{"compound": "amorphous HfO₂ with 6.7 × 10¹⁴ F atoms/cm²", "system": "tricarbonyl(trimethylenemethane)ruthenium adsorbed on a full inhibitor layer of aniline (bound by aniline → aniline*; 3.3 per nm²), less one molecule per cell,, A = 1.19 nm² per cell", "method": "transition-state theory on rev-vdW-DF2//r2SCAN+rVV10", "remark": "not checked against measurements; one patch of a glass that a learned potential made; the slab has a lower form; with estimated vibrations", "Arrhenius activation energy of molecular desorption (250 °C) [eV]": 0.52, "log10 of the rate constant of molecular desorption in s⁻¹ (150 °C)": 11.3, "log10 of the rate constant of molecular desorption in s⁻¹ (250 °C)": 12.5}
{"compound": "clean TiN(100)", "system": "reaction TiBr4 → TiBr3* + Br* at a full inhibitor layer of butanethiol (bound by BuSH → C4H9S* + ½ H2; 5.6 per nm²), less one molecule per cell,, A = 1.78 nm², P = 10 Pa", "method": "transition-state theory on rev-vdW-DF2//r2SCAN+rVV10", "remark": "not checked against measurements; an unconfirmed saddle; other bonds change too; the inhibitors move aside, over an unknown barrier; the reference layer relaxed to a lower form; with estimated vibrations", "log10 of the reverse rate constant in s⁻¹ (400 °C)": 4.4}
{"compound": "amorphous SiO₂ surface bearing 4.1 OH groups per nm²", "system": "reaction O-[C3H9Si]* + Al(iBu)3 → O-Al(iBu)2* + [C3H9Si]iBu (Al(iBu)3 = triisobutylaluminium) at a full inhibitor layer of (dimethylamino)trimethylsilane (bound by SiMe3(NMe2) + H* → SiC3H9* + C2H7N; 2.8 per nm²), less one molecule per cell,, A = 1.45 nm² per cell", "method": "r2SCAN+rVV10", "remark": "one patch of a glass that a learned potential made; the slab has a lower form", "Bader charge of the reacting O atom at the transition state [e]": -1.64, "Bader charge of the reacting Si atom at the transition state [e]": 2.80, "Bader charge of the reacting Al atom at the transition state [e]": 2.41, "Bader charge of the reacting C atom at the transition state [e]": -0.60}